Calculated properties

- Rh [Fm3̄m], La diffusion via vacancies, Rh-site substitutional–vacancy pair, vacancy also on the Rh site: r²SCAN QTAIM charge of La in the ground-state configuration 1.27 e, magnetic moment of La in the lowest-energy state 0.0 μB, relaxation volume in the lowest-energy state 7.7 Å^3, shortest La-Rh distance in the lowest-energy state 2.55 angstrom
- an extra La atom in amorphous SiOCN with 11% H, charge +1, mean over cells: r²SCAN (remark: the glass is a bond-switching model) QTAIM charge of La at the transition state of migration 2.20 e, saddle-point net spin moment for migration 0 μB, distance between La and the closest neighboring atom in the activated state of migration 2.32 angstrom, strain energy of the glass at the transition state of migration 8.08 eV
- La interstitial in amorphous SiBCN with an H content of 8%, charge q = +1, average of all cells: r²SCAN (remark: the glass is a bond-switching model; the guest binds to a flaw of the glass in some cells) Bader charge of La at the start of migration 2.01 e, N↑ − N↓ in the initial state of migration 0 μB, nearest-neighbor distance of La in the initial state of migration 2.41 angstrom, network deformation energy of the glass in the initial configuration of the diffusion hop 2.55 eV
- an extra La atom in organosilicate glass (SiCOH) with CH2 as a quarter of its bridges, charge +1, mean over cells: r²SCAN (remark: the glass is a bond-switching model) Bader charge of La at the start of migration 2.10 e, N↑ − N↓ in the initial state of migration 0 μB, nearest-neighbor distance of La in the initial state of migration 2.11 angstrom, network deformation energy of the glass in the initial configuration of the diffusion hop 6.34 eV
- La interstitial in carbon-doped oxide (SiCOH) with CH3:Si = 2:3, charge q = +1, average of all cells: r²SCAN (remark: the glass is a bond-switching model) Bader charge of La at the start of migration 2.21 e, N↑ − N↓ in the initial state of migration 0 μB, nearest-neighbor distance of La in the initial state of migration 2.13 angstrom, network deformation energy of the glass in the initial configuration of the diffusion hop 9.27 eV
- Ir [Fm3̄m], La diffusion via vacancies, Ir-site substitutional–vacancy pair, vacancy also on the Ir site: r²SCAN QTAIM charge of La in the ground-state configuration 1.32 e, magnetic moment of La in the lowest-energy state 0.0 μB, relaxation volume in the lowest-energy state 6.7 Å^3, shortest La-Ir distance in the lowest-energy state 2.56 angstrom
- A-type La₂O₃, La monovacancy (V_La), in the q = -3 charge state: r²SCAN Q_La (Bader, single atom at r = 3.8 Å from the defect centre) 2.06 e, 4-atom average of the La net atomic charge (Bader) at 3.9 Å from the defect center 2.06 e, Q_La (Bader, single atom at r = 5.5 Å from the defect centre) 2.07 e
- extra La atom in fluorosilicate glass (SiOF) with 7% F, net charge +2, mean of per-cell minimum-energy sites: r²SCAN (remark: the glass is a bond-switching model) Bader charge on the La atom 1.96 e, net spin moment 1 μB
- La interstitial in a-Al₂SiO₅, net charge 0, mean of per-cell minimum-energy sites: r²SCAN (remark: a learned potential made the glass; charge or spin leaves the guest in some cells) Bader charge on the La atom 2.06 e, net spin moment 1 μB
- an extra La atom in amorphous Si2N2O, charge +2, mean over cells' lowest sites: r²SCAN (remark: a learned potential made the glass; charge or spin leaves the guest in some cells; the guest binds to a flaw of the glass in some cells) Bader charge on the La atom 2.10 e, net spin moment 1 μB
- interstitial La atom in amorphous hydrogenated silicon carbonitride, a-SiCN:H, containing 39 at.% H, net charge +1, mean of per-cell minimum-energy sites: r²SCAN (remark: the glass is a bond-switching model) Bader charge on the La atom 1.99 e, net spin moment 0 μB
- La interstitial in a-TiO₂, charge q = +3, average of all cells: r²SCAN (remark: a learned potential made the glass) Bader charge of La at the start of migration 2.26 e, N↑ − N↓ in the initial state of migration 0 μB, nearest-neighbor distance of La in the initial state of migration 2.36 angstrom, network deformation energy of the glass in the initial configuration of the diffusion hop 2.59 eV
- one La interstitial in phosphorus-doped silica glass with one P per eight Si, net charge +2, mean of per-cell minimum-energy sites: r²SCAN (remark: the glass is a bond-switching model; an electronic state is unsure) Bader charge on the La atom 2.11 e, net spin moment 1 μB